Simulation summary

formula  symmetry  system  theory  result
HgCu2O4  I41/a, #88  no spin  r2SCAN+rVV10  ρ 8.50 g/cc; atomization energy per atom 3.53 eV per atom
Hf2InFeO6  P21/c, #14  -  r2SCAN+U  enthalpy of formation -2.89 eV per atom
MgGeO2  Pca21  no spin  DFT (r2SCAN)  ρ 3.43 g/cc; atomization energy per atom 4.81 eV per atom
Ti3GaO6  Pmn21, #31  -  r2SCAN+U  theoretical E_gap 0.00 eV
Pt3ThB2  Cmmm, #65  no spin  DFT (r2SCAN)  V/N 14.7 Å^3/atom
Ti2MnO6  Pbcn, #60  -  hybrid DFT (HSE06)  Young's modulus E from the HSE06 hybrid functional 295 GPa; elastic shear modulus μ at the HSE06 level 114 GPa; B (HSE06) 237 GPa; specific modulus of elasticity 63.1 GPa cm³/g
BaIrP2O8  C2/m, #12  -  r2SCAN+rVV10  bulk modulus B 76 GPa
IrSiTe  P2/m, #10  no spin  r2SCAN+rVV10  ρ 9.55 g/cc; atomization energy per atom 5.42 eV per atom; DOS at EF 0.342 per eV per atom